Simulation summary

| Formula | Symmetry | Case | Method | Calculated band-gap energy [eV] | experiment |
|---|---|---|---|---|---|
| monoclinic LiH<sub>4</sub>PCO<sub>3</sub> | P2<sub>1</sub>/c | -1.2% [010] uniaxial strain | r2SCAN+D3(BJ) | 6.5 | - |
| monoclinic C<sub>6</sub>H<sub>5</sub>NO<sub>3</sub> | P2<sub>1</sub>/m | under 1 GPa pressure | optB86b-vdW | 2.5 | - |
| tetragonal ScAsSb | P4/nmm | - | DFT-LDA | 0.0 | - |
| monoclinic La<sub>3</sub>YSc<sub>2</sub>O<sub>6</sub> | C2/m | -1% [001] uniaxial strain | DFT (PBEsol) | 0.0 | - |
| Cu2HgSnSSe3 | Aem2 | - | HSE06 hybrid DFT | 0.0 | - |
| orthorhombic YGeNO<sub>2</sub> | I2<sub>1</sub>2<sub>1</sub>2<sub>1</sub> | - | HSE06 hybrid DFT | 2.2 | - |
| alpha′-CoFe | - | biaxially strained by +4.5% in the (110) plane | HSE06 hybrid DFT | 0.0 | unstrained CoFe (phase not stated): band gap 0 eV (metallic, no gap) |
| orthorhombic Cd<sub>4</sub>Sn<sub>4</sub>Se<sub>7</sub>Te | Pmm2 | at the lattice parameters of Cd<sub>4</sub>Zn<sub>4</sub>Se<sub>7</sub>Te | HSE06 hybrid DFT | 0.0 | - |